Computed values

Q: What does optB88-vdW//rev-vdW-DF2 give for the reaction Ru(EtCp)(dmpd)* → Ru(dmpd)* + (EtCp)* on Ru(0001) precovered with 1.3 (EtCp) per nm² (1.59 nm² cell, dmpd: 2,4-dimethylpentadienyl) (remark: the same calculation in rev-vdW-DF2 missed its lab check on clean surfaces' barriers; DFT didn't follow the whole path; the saddle is mainly another motion than the bond's breaking; the clean surface's value is doubtful)?
A: The ΔEa,app (covered − clean), with gas-phase reference states is 0.41 eV.

Q: What does optB88-vdW//rev-vdW-DF2 give for the surface reaction MoF6_ads → MoF5_ads + F_ads on Mo(110) with 5.3 × 10¹⁴ cm⁻² of preadsorbed NH (1.12 nm² of surface per periodic cell) (remark: the same calculation in rev-vdW-DF2 missed its lab check on clean surfaces' barriers; the layer rearranges into a higher form than its reference, and a lower one may exist; DFT didn't follow the whole path; the saddle is mainly another motion than the bond's breaking; the clean surface's value is doubtful)?
A: The ΔEa,app (covered − clean), with gas-phase reference states is -0.54 eV.